First-principles data

formula	space group	method	bulk modulus [GPa]
Cs2PdF4	P4/mmm	r2SCAN+rVV10	22